{"compound": "Na2CdBr2Cl2", "space_group": "Cmmm", "method": "PET-OMAD-S (machine-learned potential)", "B0 [GPa]": 17}
{"compound": "beryllium peroxide", "space_group": "Pa-3", "method": "DFT-PBEsol", "mean atomic volume [A^3/atom]": 6.5}
{"compound": "B5N4P(100)", "space_group": "I-4", "system": "9.0 Å film", "method": "mBEEF", "remark": "doubtful: it includes the strain energy of another functional's geometry", "E_surf [J m-2]": 2.97}
{"compound": "Sm6O6TeS2", "space_group": "P-31m", "method": "DFT-r2SCAN", "remark": "doubtful: it includes the strain energy of another functional's geometry", "formation energy [eV atom⁻¹]": -3.05}
{"compound": "LaPdPb", "space_group": "P31m", "system": "In substituting for Pb, 1 in 9", "method": "vdW-DF2", "density of states N(E) averaged over approximately EF ± 0.4 eV [states/eV per atom]": 0.482}
{"compound": "W2MoN3", "space_group": "P-6m2", "system": "neutral W-on-Mo antisite, 24-atom cell", "method": "DFT-r2SCAN", "density of states N(E) averaged over approximately EF ± 0.4 eV [states/eV per atom]": 0.459}
{"compound": "Li9BiSb2", "space_group": "Immm", "system": "(001) surface, 6.9 Å film", "method": "DFT-HSE06", "EA [eV]": 3.34}
{"compound": "Hf4Ti4C5", "space_group": "R3m", "system": "silicon dopant on a carbon site (SiC) (site 3 of 3), 1 in 10", "method": "DFT-HSE06", "ΔE_sub [eV]": 1.99}
{"compound": "TiTa6Nb2(0001)", "space_group": "P-3m1", "system": "17.0 Å film", "method": "DFT-HSE06", "calculated E_gap [eV]": 0.00}
{"compound": "CdI2-type hafnium(IV) telluride", "system": "potassium dopant on a hafnium site (KHf), 1 in 9", "method": "DFT-r2SCAN", "remark": "doubtful: it includes the strain energy of another functional's geometry", "ΔE_sub [eV]": 3.19}
{"compound": "Fr3As(0001)", "space_group": "P63/mmc", "system": "22.7 Å film", "method": "DFT-PBEsol", "remark": "doubtful", "work function φ [eV]": 1.74}
{"compound": "SrZn4Ge3", "space_group": "P4/mmm", "method": "DFT-HSE06", "formation energy [eV atom⁻¹]": -0.23}
{"compound": "Ga2Al5As7", "space_group": "R3m", "system": "neutral aluminum antisite on the gallium site (AlGa) (site 1 of 2), 42-atom cell, from the pure elements", "method": "DFT-PBEsol", "ΔEf [eV]": -0.23}
{"compound": "Zn2SnGeN4", "space_group": "Pmn21", "method": "DFT-PBEsol", "strong-absorption onset (α = 10 μm⁻¹) [eV]": 2.779, "power reflection coefficient at 589 nm [%]": 21.38, "refractive index n (λ = 589 nm)": 2.673, "Im(ñ) at 589 nm": 0.330, "refractive index n (λ = 193 nm)": 2.370, "Im(ñ) at 193 nm": 1.288}
{"compound": "Ir2Pt", "system": "(010)-cut slab, about 12 Å thick, with Co for the outermost Ir", "method": "PBEsol+SOC", "net magnetic moment μ [μB/atom]": 0.33}
{"compound": "Hf6Zr2N", "space_group": "Fm-3m", "system": "Pb substituting for Hf, 1 in 24", "method": "DFT-HSE06", "density of states N(E) averaged over approximately EF ± 0.4 eV [states/eV per atom]": 0.787}
{"compound": "Mg4In2N(110)", "space_group": "I41/amd", "system": "7.7 Å film", "method": "DFT-PBEsol", "remark": "doubtful", "density of states N(E) averaged over approximately EF ± 0.2 eV [states/eV per atom]": 0.419}
{"compound": "MgCd2Zn3O6", "space_group": "Pm", "system": "indium dopant on a cadmium site (InCd) (site 1 of 2), 1 in 4", "method": "MACE-MPA-0+D3(BJ) (machine-learned potential)", "ΔE_sub [eV]": -0.84}
{"compound": "B4N3P", "space_group": "Amm2", "system": "neutral phosphorus vacancy (VP), 64-atom cell, from the pure elements", "method": "DFT-r2SCAN", "ΔEf [eV]": 1.11}
{"compound": "scheelite hafnium germanate", "system": "ruthenium dopant on a hafnium site (RuHf), 12.5% Ru", "method": "DFT-HSE06", "unit-cell parameter a [Å]": 4.841, "cell length c [Å]": 10.52, "average distance from the dopant site to its 8 nearest neighbors [Å]": 2.196, "relative change in mean atomic volume [%]": -0.380}
{"compound": "HfTeSe4", "space_group": "C2/m", "system": "two-dimensional (2D) nanosheet, 2 layers", "method": "HSE03+SOC", "calculated E_gap [eV]": 1.03}
{"compound": "Cr4Al3", "space_group": "I4/mmm", "method": "PBEsol+DMFT", "largest screened d-shell local moment in the paramagnetic phase [Bohr magnetons]": 0.370, "maximum short-time (τ = 0) d-shell moment [Bohr magnetons]": 1.996}
{"compound": "Ti2AlN", "space_group": "P63/mmc", "method": "DFT (LDA)", "density of states N(E) averaged over approximately EF ± 0.4 eV [states/eV per atom]": 0.449}
{"compound": "Zr2PtSi2", "space_group": "Immm", "method": "WC", "density of states N(E) averaged over approximately EF ± 0.4 eV [states/eV per atom]": 0.554}
{"compound": "Ti2Te3", "space_group": "R-3", "system": "arsenic dopant on a tellurium site (AsTe), 1 in 18", "method": "DFT-HSE06", "density of states N(E) averaged over approximately EF ± 0.4 eV [states/eV per atom]": 0.452}
{"compound": "MgZn4", "space_group": "C2/m", "system": "aluminum dopant on a zinc site (AlZn) (site 1 of 2), 1 in 24", "method": "DFT (LDA)", "remark": "doubtful", "density of states N(E) averaged over approximately EF ± 0.4 eV [states/eV per atom]": 0.297}
{"compound": "IrCoPtAl", "space_group": "P4mm", "method": "DFT-PBEsol", "density of states N(E) averaged over approximately EF ± 0.4 eV [states/eV per atom]": 0.824, "spin polarization near EF [%]": -43.40, "highest spin moment of any atom [Bohr magnetons]": 1.898}
{"compound": "CuNiO2", "space_group": "P63/mmc", "system": "cobalt dopant on a nickel site (CoNi), 1 in 8", "method": "DFT-HSE06", "total spin magnetic moment of the cell [Bohr magnetons]": 7, "highest spin moment of any atom [Bohr magnetons]": 1.454}
{"compound": "Mo2WMn6Si3", "space_group": "C2/m", "method": "PET-OMat-S (machine-learned potential)", "VRH shear modulus G [GPa]": 119.3, "VRH Young's modulus [GPa]": 310.6, "frequency of the highest optical mode at Γ in the computed cell [cm-1]": 346.0, "mixing enthalpy with respect to P4/mmm WMn2Si and P4/mmm MoMn2Si [meV per atom]": 0.567, "Poisson's ratio (Hill)": 0.302, "polycrystalline P-wave velocity [km/s]": 6.837}
{"compound": "NaGeP", "space_group": "P63mc", "method": "DFT-r2SCAN", "mh* (harmonic average over directions) [m_e]": 0.440}
{"compound": "LaYSi2O7", "space_group": "C2", "method": "BEEF-vdW", "remark": "doubtful: the cell and its end members may not have kept one structure", "mixing enthalpy with respect to C2/m Y2Si2O7 and C2/m La2Si2O7 [meV per atom]": -2.581}
{"compound": "Sn3Ge7Si2", "space_group": "C2", "system": "neutral germanium antisite on the silicon site (GeSi), 36-atom cell", "method": "HISS", "density of states N(E) averaged over approximately EF ± 0.4 eV [states/eV per atom]": 0.010}